amorphous In-Ga-Zn oxide (In:Ga:Zn = 4:1:1), O atom (bonded to 2 In, 1 Ga and 1 Zn at 1.97 to 2.23 Å), defect-free, quenched sample 4
functional: r²SCAN with semicore states
remark: such values missed their lab check; a learned potential made the glass
¹⁷O NMR quadrupolar coupling parameter C_Q: -2.28 MHz

a-InGaZnO₄, O atom (bonded to 3 In and 1 Ga; 3.58 Å from the defect) at an O vacancy holding one H (charge -1; as H on metal; the missing O was bonded to 3 In and 1 Ga; nearest metals In at 2.1 Å, In at 2.3 Å, Ga at 2.4 Å, In at 2.6 Å and Ga at 3.7 Å)
functional: LAK on r²SCAN geometries
remark: such values missed their lab check; a learned potential made the glass; metals trap two of the electrons, and in HSE06 such forms are almost never as stable as charge +1
¹⁷O NMR quadrupolar coupling parameter C_Q: -1.82 MHz

amorphous In-Ga-Zn oxide (In:Ga:Zn = 1:3:2), O atom (bonded to 2 Ga and 1 Zn; 3.45 Å from the defect) at an O vacancy (charge +2; the missing O was bonded to 1 Ga and 2 Zn; nearest metals Zn at 2.4 Å, Zn at 2.6 Å, Ga at 2.8 Å, Ga at 3.4 Å and Ga at 3.4 Å)
functional: DFT (r2SCAN)
remark: such values missed their lab check; a learned potential made the glass
¹⁷O NMR quadrupolar coupling parameter C_Q: 6.42 MHz
EFG asymmetry parameter η: 0.43

amorphous indium-zinc oxide (2:1 In:Zn), O atom (bonded to 4 In; 2.88 Å from the defect) at an O vacancy (charge 0; the missing O was bonded to 3 In; nearest metals In at 1.7 Å, In at 1.8 Å, In at 2.8 Å, In at 3.3 Å and In at 3.7 Å)
functional: DFT (r2SCAN)
remark: such values missed their lab check; a learned potential made the glass
¹⁷O NMR quadrupolar coupling parameter C_Q: -1.10 MHz
EFG asymmetry parameter η: 0.75

amorphous indium-zinc oxide (1:1 In:Zn), O atom (bonded to 3 In and 1 Zn; 2.48 Å from the defect) at an O vacancy holding two H (charge 0; as two H on metals; the missing O was bonded to 4 In; nearest metals In at 2.1 Å, In at 2.1 Å, In at 2.3 Å, In at 2.5 Å and In at 3.5 Å)
functional: HSE06 on r²SCAN geometries
remark: such values missed their lab check; a learned potential made the glass; includes a lasting rearrangement of the glass
¹⁷O NMR quadrupolar coupling parameter C_Q: 1.63 MHz

amorphous InGaZnO_x (In/Ga/Zn molar ratio 1/1/4), O atom (bonded to 2 Ga and 2 Zn at 1.84 to 2.24 Å), sample 1, generated by quenching, no defect introduced
functional: r²SCAN with semicore states
remark: such values missed their lab check; a learned potential made the glass
¹⁷O NMR quadrupolar coupling parameter C_Q: 3.56 MHz

amorphous In-Ga-Zn oxide (In:Ga:Zn = 2:2:1), O atom (bonded to 1 In, 1 Ga and 1 Zn at 1.84 to 2.05 Å) (the higher in coupling of 2 such), defect-free, quenched sample 6
functional: r²SCAN with semicore states
remark: such values missed their lab check; a learned potential made the glass
¹⁷O NMR quadrupolar coupling parameter C_Q: 5.44 MHz

amorphous In-Ga oxide (In:Ga = 1:1), O atom (bonded to 3 In and 1 Ga; 3.62 Å from the defect) at interstitial H (charge -1; as H on metal; nearest metals Ga at 1.5 Å, In at 1.9 Å, In at 3.1 Å, Ga at 3.2 Å and Ga at 3.2 Å)
functional: HSE06 on r²SCAN geometries
remark: such values missed their lab check; a learned potential made the glass; usually not the lowest form at this charge
¹⁷O NMR quadrupolar coupling parameter C_Q: 3.66 MHz

amorphous InGaZnO_x (In/Ga/Zn molar ratio 1/2/1), O atom (bonded to 3 Ga and 1 Zn at 1.92 to 2.21 Å), sample 1, generated by quenching, no defect introduced
functional: DFT (r2SCAN)
remark: such values missed their lab check; a learned potential made the glass
¹⁷O NMR quadrupolar coupling parameter C_Q: 3.75 MHz
EFG asymmetry parameter η: 0.24

amorphous InGaZnO_x (In/Ga/Zn molar ratio 2/1/2), O atom (bonded to 1 In and 3 Zn; 3.77 Å from the defect) at interstitial H (charge +1; as a hydroxyl; nearest metals Zn at 2.4 Å, Zn at 2.5 Å, In at 2.8 Å, Ga at 3.0 Å and In at 3.1 Å)
functional: DFT (r2SCAN)
remark: such values missed their lab check; a learned potential made the glass
¹⁷O NMR quadrupolar coupling parameter C_Q: 2.10 MHz
EFG asymmetry parameter η: 0.79

amorphous In-Ga-Zn oxide (In:Ga:Zn = 4:2:3), O atom (bonded to 2 In and 2 Zn at 1.97 to 2.17 Å), defect-free, quenched sample 2
functional: r²SCAN with semicore states
remark: such values missed their lab check; a learned potential made the glass; the sign means little, as η is near 1
¹⁷O NMR quadrupolar coupling parameter C_Q: 2.08 MHz

amorphous InGaZnO_x (In/Ga/Zn molar ratio 1/3/6), O atom (neighbours Zn at 1.88 Å (which has 3 O), Ga at 1.97 Å (4 O), Zn at 2.04 Å (4 O), Zn at 2.07 Å (4 O); 2.38 Å from the defect) at an O vacancy (charge +2; the missing O was bonded to 1 Ga and 3 Zn; nearest metals Ga at 2.1 Å, Zn at 2.4 Å, Zn at 2.4 Å, Zn at 2.6 Å and Zn at 2.9 Å)
functional: LAK on r²SCAN geometries
remark: such values missed their lab check; a learned potential made the glass; includes a lasting rearrangement of the glass
¹⁷O NMR quadrupolar coupling parameter C_Q: 1.48 MHz
EFG asymmetry parameter η: 0.25

amorphous In-Zn oxide (In:Zn = 5:1), O atom (bonded to 4 In; to 3 In without the defect; 2.56 Å from the defect) at an O vacancy holding two H (charge 0; as two H on metals; the missing O was bonded to 3 In; nearest metals In at 2.0 Å, In at 2.1 Å, In at 2.3 Å, In at 2.8 Å and In at 3.3 Å)
functional: HSE06 on r²SCAN geometries
remark: such values missed their lab check; a learned potential made the glass
¹⁷O NMR quadrupolar coupling parameter C_Q: 3.03 MHz

a-In₂O₃, O atom (bonded to 3 In; 2.75 Å from the defect) at an O vacancy holding one H (charge +1; as H on metal; the missing O was bonded to 3 In; nearest metals In at 2.1 Å, In at 2.3 Å, In at 3.1 Å, In at 3.7 Å and In at 3.9 Å)
functional: DFT (r2SCAN)
remark: such values missed their lab check; a learned potential made the glass; includes a lasting rearrangement of the glass
¹⁷O NMR quadrupolar coupling parameter C_Q: 4.27 MHz
EFG asymmetry parameter η: 0.58

amorphous InGaZnO_x (In/Ga/Zn molar ratio 2/3/1), O atom (bonded to 1 In, 1 Ga and 1 Zn at 1.80 to 2.16 Å), sample 1, generated by quenching, no defect introduced
functional: DFT (r2SCAN)
remark: such values missed their lab check; a learned potential made the glass
¹⁷O NMR quadrupolar coupling parameter C_Q: 4.19 MHz
EFG asymmetry parameter η: 0.89

amorphous InGaZnO_x (In/Ga/Zn molar ratio 2/1/1), O atom (bonded to 3 In at 2.07 to 2.17 Å), sample 1, generated by quenching, no defect introduced
functional: DFT (r2SCAN)
remark: such values missed their lab check; a learned potential made the glass
¹⁷O NMR quadrupolar coupling parameter C_Q: 4.32 MHz
EFG asymmetry parameter η: 0.52